SevenNet-0 (machine-learned potential) gives neutral Hf on the Ru site in Hf2RuGe2 [P4/mbm] (supercell size: 30 atoms, reference: pure elements) an E_f of 0.51 eV.

PBEsol predicts that Mo substituting for Sn in L12 Pd3Sn (site fraction 1/8) has a substitutional energy of 2.28 eV.

r²SCAN gives Pt substituting for Ag (6-fold site) in LaAg5 [P6/mmm] (1 in 30) a density of states within about 0.4 eV of the Fermi energy of 0.568 states/eV per atom.

PBEsol gives a neutral Mg vacancy (next to 8 Mg, 5 Pt and 2 Zr) in Mg3ZrPt2 [Pmc21] (simulation box of 24 atoms) a density of states within about 0.4 eV of the Fermi energy of 0.536 states/eV per atom.

r²SCAN+SOC gives the SrPtZn(010) surface [Pnma] (film thickness 6.7 Å) a density of states within about 0.2 eV of the Fermi energy of 0.353 states/eV per atom.

PBEsol gives a sheet of AcPtI a theoretical maximum gap around the Fermi energy of 0.746 eV and a theoretical HOMO-LUMO gap of 0.746 eV.

PET-OMat-S (machine-learned potential) predicts that low-temperature triclinic iridium ditelluride has a formation energy from the elements of -0.27 eV/atom.

optB88-vdW gives P substituting for B in AlB2-type CrB2 [P6/mmm] (12.5% P) a density of states within about 0.4 eV of the Fermi energy of 0.609 states/eV per atom, a spin polarisation of the electronic states near the Fermi level of 38.61 %, a total spin magnetic moment of the cell of 7.853 μ_B and a largest atomic spin magnetic moment of 1.981 μ_B.